Simulation summary

[r2SCAN meta-GGA] Mg/CdZnTe2(110) interface: specific interface energy γ_i = -0.300 J/m²
[r²SCAN+rVV10] Fm-3m Cs2SnCl6(111)/R-3m GeSb2Te4(0001) junction: work of separation (WoS) = 0.194 J/m², shortest interatomic distance across the interface = 3.77 Å, dipole potential step across the interface = -0.210 eV
[r²SCAN+rVV10 with HSE06 band edges] F-43m ZnTe(110) with a Fm-3m PrN(100) overlayer (remark: 4f levels left out): valence band offset ΔE_v (positive if lower in ZnTe) = 0.0873 eV, conduction band offset ΔE_c (positive if lower in ZnTe) = -1.53 eV
[r²SCAN+rVV10] P6_3/mmc Hf2S(0001)/I4/mmm ZrH2(101) junction: work of separation (WoS) = 3.37 J/m², shortest interatomic distance across the interface = 2.07 Å, ΔΦ (Hf2S relative to ZrH2) = 0.628 eV
[r²SCAN+rVV10 with HSE06 band edges] P6_3mc MgTe(10-10) with a Pm-3m KHgF3(100) overlayer: valence band offset ΔE_v (positive if lower in MgTe) = -1.34 eV, conduction band offset ΔE_c (positive if lower in MgTe) = -2.29 eV
[r²SCAN+rVV10 with HSE06 band edges] Fd-3m Si(110) with a F-43m HfPdSn(110) overlayer: valence band offset ΔE_v (positive if lower in Si) = 0.197 eV, conduction band offset ΔE_c (positive if lower in Si) = -0.338 eV
[r²SCAN+rVV10] Cmcm YSi(010)/P4_2/mnm MgTa2O6(101) junction: shortest interatomic distance across the interface = 2.12 Å, dipole potential step across the interface = -1.43 eV
[r²SCAN+rVV10] Fm-3m Al(100)/Pnma LaInO3(100) junction (remark: this method failed a lab check: work of separation): work of separation (WoS) = 1.75 J/m²
[r²SCAN+rVV10 with HSE06 band edges] F-43m GaP(110) with a F-43m CuCl(110) overlayer: valence band offset ΔE_v (positive if lower in GaP) = -0.216 eV, conduction band offset ΔE_c (positive if lower in GaP) = -0.0646 eV
[r2SCAN meta-GGA] tetragonal MnNi2(116) (I4_1/amd): work function φ = 4.6 eV
[derived from HSE06 and from an estimate of the branch point (r²SCAN+rVV10)] tetragonal AlIn2P3 (I-4m2): shifted branch point energy E_BP above the conduction band edge = -1.396 eV
[r²SCAN+rVV10] Fm-3m Pt(100) on Pnma SrCaSn(100), fit 3 (remark: this method failed a lab check: work of separation): work of separation (WoS) = 2.81 J/m²
[HSE06 with r²SCAN's spin-orbit shift] BiTeBr on MoSSe: calculated bandgap of MoSSe = 1.94 eV, calculated bandgap of BiTeBr = 1.41 eV
[r²SCAN+rVV10] F-43m ZnSe(110)/I-4 BAsO4(100) junction: work of separation (WoS) = 0.143 J/m², shortest interatomic distance across the interface = 2.26 Å, dipole potential step across the interface = 0.246 eV
[r²SCAN+rVV10] P-3m1 HfS2(0001)/P2_12_12_1 BaGeO3(001) junction: work of separation (WoS) = 0.290 J/m², shortest interatomic distance across the interface = 3.00 Å, dipole potential step across the interface = 0.256 eV
[r²SCAN+rVV10 with HSE06 band edges] Ia-3 Sc2O3(110) with a R-3c AlF3(10-14) overlayer: valence band offset ΔE_v (positive if lower in Sc2O3) = -2.88 eV, conduction band offset ΔE_c (positive if lower in Sc2O3) = 2.18 eV
[r²SCAN+rVV10] R-3m Sb(0001)/R-3 In6WO12(11-20) junction (remark: this method failed a lab check: work of separation): work of separation (WoS) = 0.588 J/m²
[r²SCAN+rVV10] R-3m Sb(0001)/F-43m AlP(110) junction: shortest interatomic distance across the interface = 2.82 Å, dipole potential step across the interface = -0.394 eV
[r²SCAN+rVV10 with HSE06 band edges] R-3m YOF(01-12) with a Fm-3m Mg2Ge(111) overlayer, coincidence cell 2: valence band offset ΔE_v (positive if lower in YOF) = 5.20 eV, conduction band offset ΔE_c (positive if lower in YOF) = -1.04 eV
[r²SCAN+rVV10 with HSE06 band edges] vertical CaI2/PtSeS heterostructure of monolayers: conduction band offset ΔE_c (positive if lower in PtSeS) = 2.15 eV
[r²SCAN+rVV10] P2_1/m Zn3Mo2O9(101)/Pnnm PtO2(110) junction, coincidence cell 2: work of separation (WoS) = 1.42 J/m², shortest interatomic distance across the interface = 1.90 Å, dipole potential step across the interface = -0.850 eV
[r²SCAN+rVV10] Im-3m Ta(100)/Fm-3m LaSe(100) junction, coincidence cell 2: work of separation (WoS) = 1.70 J/m², shortest interatomic distance across the interface = 2.68 Å, ΔΦ (Ta relative to LaSe) = 1.87 eV
[r2SCAN meta-GGA] C49-TiSi2/SiGe(001) interface: specific interface energy γ_i = 1.55 J/m²
[r²SCAN with HSE06 band edges] Tc3Sc in contact with a-SiO2 (remark: a learned potential made the glass; doubtful): E_F − E_v at the interface = 5.38 eV
[r2SCAN meta-GGA] orthorhombic LaMnSi2 (Cmcm): modulus of rigidity = 62 GPa, Young's modulus E = 150 GPa
[r²SCAN+rVV10] F-43m ScNiSb(100)/Pnma YCuS2(100) junction: work of separation (WoS) = 1.03 J/m², shortest interatomic distance across the interface = 2.19 Å, dipole potential step across the interface = -0.571 eV
[r²SCAN+rVV10 with HSE06 band edges] P-4m2 AlInP2(100) [zincblende (110)] with an I4_1/a BaMoO4(001) overlayer, coincidence cell 2: valence band offset ΔE_v (positive if lower in AlInP2) = -3.69 eV, conduction band offset ΔE_c (positive if lower in AlInP2) = -0.356 eV
[r²SCAN+rVV10 with HSE06 band edges] P21/c LaTaO4(100) on I-42d CuInSe2(110): valence band offset ΔE_v (positive if lower in CuInSe2) = -3.40 eV, conduction band offset ΔE_c (positive if lower in CuInSe2) = 0.860 eV
[r2SCAN meta-GGA] Ni3Cu in contact with a-SiO2 (remark: a learned potential made the glass): effective work function of the metal on the dielectric = 4.24 eV, work function of the separated electrode = 4.40 eV, ideal work of separation with unrelaxed surfaces = 0.684 J/m²
[r²SCAN+rVV10] Pnma Ca2Ge(011) on F-43m CuI(110): work of separation (WoS) = 1.31 J/m², shortest interatomic distance across the interface = 2.33 Å, dipole potential step across the interface = -1.66 eV
[r²SCAN+rVV10] R-3m Sb2Te3(0001) on Pmn21 Cu3PSe4(010): work of separation (WoS) = 0.291 J/m², shortest interatomic distance across the interface = 3.50 Å, dipole potential step across the interface = 0.00224 eV
[r²SCAN+rVV10 with HSE06 band edges] R-3m CuAlO2(01-12) with a R3m InSe(0001) overlayer: valence band offset ΔE_v (positive if lower in CuAlO2) = 0.278 eV, conduction band offset ΔE_c (positive if lower in CuAlO2) = -2.10 eV